Computed values

Q: What does r2SCAN give for the (100) surface plane of CuLaPdSn₂ (space group P4/nmm) (4.5 Å thick layer)?
A: The mean NN distance is 2.709 Å, the film thickness (nucleus to nucleus) is 2.952 Å and the separation of the closest pair of atoms is 2.578 Å.

Q: What does r²SCAN+SOC give for indium replacing zinc (In_Zn) in Al₂HfZn (space group P4/mmm) (1 out of 8)?
A: The DOS within ~0.4 eV of E_F is 0.242 states/eV per atom.

Task: estimate the rev-vdW-DF2 result for a neutral missing iodine atom (v_I) in Br₄I₂NbRb₂ (space group I4/mmm) (36-atom supercell, referenced to the pure elements) (remark: doubtful: it includes the strain energy of another functional's geometry).
Answer: ΔE_f 2.46 eV

Q: What does PBEsol give for a neutral missing yttrium atom (v_Y) (site 1 of 2) in AlInN₄Y₂ (space group Pm) (supercell size: 32 atoms)?
A: The calculated largest eigenvalue gap in the neighborhood of the Fermi level is 0.425 eV and the calculated highest occupied to lowest unoccupied eigenvalue gap is 0.148 eV.

Task: estimate the r2SCAN result for a neutral Se-on-Pb antisite (next to 5 Se and 1 Te) in Pb6Sn2Se3Te5 (space group Amm2) (32-atom cell, from the pure elements).
Answer: ΔE_f 2.47 eV

Q: What does HSE06 give for HfZrAg2 (space group P4mm)?
A: The DOS within ~0.2 eV of E_F is 0.456 states/eV per atom and the average electron speed at the Fermi level is 5.375 10⁵ m/s.

Q: What does HSEsol give for the (100) surface of Mg2ZnO3 (space group Cmc21) (4.9 Å film)?
A: The VBM depth below vacuum is 6.20 eV.

Task: estimate the PBEsol result for iron replacing cobalt (Fe_Co) (site 1 of 5) in Co₅Ir₂Ru₃ (space group P3m1) (dopant: Fe, 20%) (remark: doubtful).
Answer: unit cell dimension c 20.44 Å and lattice volume change on a per-atom basis 0.628 %

Q: What does PBEsol give for a (10-10) film of Ti2ZnN (about 13 Å thick, with Zr for the outermost Ti)?
A: The DOS within ~0.2 eV of E_F is 0.587 states/eV per atom.

Q: What does PBEsol give for BaP₂Pt₂Y (space group P3̄m1)?
A: The DOS within ~0.2 eV of E_F is 0.268 states/eV per atom, the G_Hill is 43.98 GPa, the Hill-averaged Young's modulus is 116.1 GPa, the elastic tensor component C11 is 203.0 GPa, the elastic tensor component C12 is 115.2 GPa and the elastic tensor component C13 is 60.96 GPa.

Q: What does PBEsol give for a neutral vanadium-on-silver antisite in AgO₆V₂ (space group P1̄) (36-atom supercell, referenced to the pure elements)?
A: The ΔE_f is -6.82 eV.

Q: What does vdW-DF2 give for the (101̄0) surface plane of Al₃NiSc₃Si₂ (space group P6̄2m) (11.3 Å thick layer)?
A: The DOS within ~0.2 eV of E_F is 0.378 states/eV per atom.

Q: What does r2SCAN give for B₂Ir₃Y (space group P6/mmm)?
A: The DOS within ~0.4 eV of E_F is 0.306 states/eV per atom.

Q: What does rVV10 give for a freestanding sheet of digallium pentatelluride (space group C2/m) (N = 2 layers)?
A: The VBM depth below vacuum is 5.00 eV.

Task: estimate the MACE-MPA-0 (machine-learned potential) result for AgGa₂Pd₂Sc (space group P3̄m1).
Answer: G_Hill 30.15 GPa, Hill-averaged Young's modulus 82.24 GPa, elastic tensor component C11 181.3 GPa, elastic tensor component C12 90.00 GPa, elastic tensor component C13 70.38 GPa and elastic tensor component C33 115.4 GPa

Task: estimate the PBEsol result for the (100) surface plane of GeTi₅ (space group Cmmm) (7.8 Å thick layer).
Answer: DOS within ~0.2 eV of E_F 1.357 states/eV per atom

Task: estimate the r²SCAN+rVV10 result for boron replacing tin (B_Sn) in 4H-tin disulfide (1 out of 8).
Answer: a-axis length 3.622 Å, unit cell dimension c 12.08 Å, mean distance between the dopant and its 6 nearest neighbours 2.707 Å and lattice volume change on a per-atom basis -1.029 %

Task: estimate the HSE06 result for arsenic replacing germanium (As_Ge) in BaGe₂Rh₃ (space group Imma) (1 out of 12).
Answer: energy of substitution -0.32 eV

Q: What does optB88-vdW give for the (110) surface plane of Fe₂GaTi₃ (space group P4/mmm) (6.2 Å thick layer)?
A: The workfunction is 4.11 eV.

Task: estimate the LDA result for Nb₂SSiTe (space group P3m1).
Answer: DOS within ~0.4 eV of E_F 0.401 states/eV per atom

Task: estimate the LDA result for HfO₈Ti₂Zr (space group P422).
Answer: calculated bandgap 2.91 eV

Q: What does HSE06 give for the (10-10) surface of Pd6Sb2P (space group P-62m) (12.0 Å film)?
A: The calculated bandgap is 0.00 eV.

Task: estimate the PBEsol result for cadmium replacing zinc (Cd_Zn) in zinc bromide (space group I4̄2d) (1 out of 10).
Answer: calculated largest eigenvalue gap in the neighborhood of the Fermi level 3.104 eV and calculated highest occupied to lowest unoccupied eigenvalue gap 3.104 eV

Q: What does r2SCAN give for a neutral missing carbon atom (Va_C) (site 1 of 5) in C₅Ti₃VW (space group R3m) (supercell size: 40 atoms)?
A: The mean radial displacement of the defect's first coordination shell (positive outward) is 0.108 Å and the maximum atomic displacement in the host lattice is 0.158 Å.